Calculated properties

HSE06 gives Cs3K2NaP3H3 (R3) an E_form of -0.3 eV atom⁻¹. HISS predicts that a (010)-oriented surface of InAuZrTe3 (P21/m) (8.1 Å film) has a calculated direct band gap of 1.281 eV. HSEsol predicts that a (10-10)-oriented surface of MgPdGa (P-62m) (8.5 Å film) has an electronic DOS in a window of about ±0.2 eV centered on the Fermi energy of 0.293 states/eV per atom. WC predicts that Ag (Im-3m) has an electronic DOS in a window of about ±0.4 eV centered on the Fermi energy of 0.276 states/eV per atom. PBEsol predicts that a neutral barium-site vacancy (site 1 of 2) in Ba3ZrTa2O9 (P4/mmm) (30-atom cell) has an electronic DOS in a window of about ±0.4 eV centered on the Fermi energy of 0.168 states/eV per atom. HISS predicts that SrMgIrGe2 (I-4m2) has an electronic DOS in a window of about ±0.4 eV centered on the Fermi energy of 0.435 states/eV per atom. MACE-MPA-0 (machine-learned potential) predicts that a tungsten atom occupying a tantalum lattice site in A15 Ta3Au (1 in 24) has an energy of substitution of 0.2 eV. PBEsol predicts that PbGe3Si4C4Sn4 (C2) (remark: doubtful: it relaxed to a cell whose proportions differ from the given one's by over 8%) has a volume of 18 Å^3/atom. r2SCAN predicts that a (010)-oriented surface of TiTa (Cmmm) (8.0 Å film) has an electronic DOS in a window of about ±0.2 eV centered on the Fermi energy of 1.430 states/eV per atom. SevenNet-l3i5 (machine-learned potential) predicts that CaPtPdGa5 (Imm2) has a volume of 19 Å^3/atom. SevenNet-0 (machine-learned potential) predicts that a (010)-oriented surface of V4NiGa (Cmmm) (18.6 Å film) has a specific surface energy of 3.2 J/m². PET-OMat-S+D3(BJ) (machine-learned potential) predicts that a neutral gallium-on-indium antisite defect (site 5 of 5) in In5Ga3Te2Se6 (P3m1) (48-atom cell, from the pure elements) has an E_form of -0.1 eV. r2SCAN+rVV10 predicts that a neutral Tl vacancy in Tl3BO3 (P63/m) (28-atom cell) (remark: doubtful) has a total spin moment m_s of the cell of 0.335 μB and a largest local spin magnetic moment μ_spin of 0.023 μB. r2SCAN predicts that a beryllium atom occupying a nickel lattice site (site 1 of 2) in SrNi4O8 (R-3m) (1 in 8) (remark: doubtful: it includes the strain energy of another functional's geometry) has an energy of substitution of -2.6 eV. HSEsol gives Co4GaSe8 (F-43m) a calculated bandgap energy of 0.0 eV. BEEF-vdW predicts that a neutral oxygen interstitial in Sc4As3Se (Pm-3m) (32-atom cell) has an electronic DOS in a window of about ±0.4 eV centered on the Fermi energy of 0.223 states/eV per atom. HSE06 predicts that an indium atom occupying a zinc lattice site in Sc2TiZnN (P2/m) (1 in 6) has an energy of substitution of -0.6 eV. r2SCAN gives a (110)-oriented surface of Mn2ZnGa (Fm-3m) (4.1 Å film) a work function φ of 4.2 eV. HSE12s gives a thin (110)-oriented layer of ordered Mg0.8Zn0.2Ag (about 9 Å thick, with In for the outermost Mg) a calculated bandgap energy of 0.0 eV. vdW-DF3-opt2 gives Pb4Cd2Se5Te (P-3m1) a calculated largest gap near E_F of 0.269 eV and a calculated HOMO-LUMO gap of 0.269 eV. r2SCAN predicts that BaGaBi (P3m1) has a volume of 34 Å^3/atom. HSE06 predicts that a (001)-oriented surface of NbGa (I41/amd) (19.7 Å film) has a work function φ of 4.0 eV. r2SCAN gives SrCaCu2P2 (P-3m1) (remark: doubtful: the average over energy may be far from the value at the Fermi level itself, and can even change the other way) an electronic DOS in a window of about ±0.4 eV centered on the Fermi energy of 0.141 states/eV per atom. r2SCAN gives a neutral vanadium-on-niobium antisite defect (site 1 of 2) in Ta4Nb3VC8 (P2/m) (32-atom cell) an electronic DOS in a window of about ±0.4 eV centered on the Fermi energy of 0.379 states/eV per atom. PET-OMat-S (machine-learned potential) predicts that Hf2MoPd (P4/mmm) has an E_form of -0.5 eV atom⁻¹. r2SCAN+D3(BJ) predicts that a neutral tungsten-site vacancy in WRu2Zn (Fm-3m) (32-atom cell, from the pure elements) has an E_form of 4.1 eV. revTPSS gives the neutral tellurium self-interstitial in CaMo6Te6 (P-6) (26-atom cell, from the pure elements) (remark: doubtful: it includes the strain energy of another functional's geometry) an E_form of 1.7 eV. r2SCAN predicts that a neutral yttrium-site vacancy (next to 12 Pt and 4 Y) in CaY3Pt8 (P3m1) (36-atom cell) has an average nearest-neighbor outward relaxation at the defect site of -0.085 angstrom and a largest displacement magnitude among host-lattice atoms of 0.591 angstrom. MACE-MPA-0 (machine-learned potential) gives Hf4AlP (I422) a G_VRH of 73.50 GPa, a Young's modulus (Voigt–Reuss–Hill average) of 189.2 GPa, an elastic stiffness c11 of 244.7 GPa, an elastic stiffness c12 of 126.3 GPa, an elastic stiffness c13 of 98.58 GPa and an elastic stiffness c33 of 205.8 GPa. r2SCAN gives PtNiAgAl3 (P3m1) a unit cell dimension a of 2.882 angstrom, a c of 12.14 angstrom, a theoretical density of 8.414 g/cm^3, a mean NN distance of 2.558 angstrom and a minimum interatomic distance of 2.444 angstrom. MACE-MPA-0 (machine-learned potential) predicts that Ca6SeTe5 (C2/m) has an E_form of -1.7 eV atom⁻¹. PBEsol predicts that a neutral oxygen-site vacancy (4-fold site) in Sr2ZrTiO6 (C2/m) (30-atom cell) (remark: doubtful: the moment doesn't fit the electron count, so bands are partly filled on this k-mesh) has a total spin moment m_s of the cell of 1.157 μB and a largest local spin magnetic moment μ_spin of 0.113 μB.